Calculated properties

| Compound | System | Method | Remark | Free-to-bound emission linewidth at 0 K (hole capture in charge state +1) [eV] |
|---|---|---|---|---|
| monoclinic HfO2 | substitutional C impurity at the O site, O site with 3 Hf ligands, mean bond length 2.08 Å, net spin moment 0 μB when the charge is +2 and 1 μB when it is +1, metastable geometry at charge +2 | HSE06 | one charge is never the lowest (negative U); the spin is unsure; a lower electronic state was found; the host also self-traps holes; such values missed their lab check | 0.55 |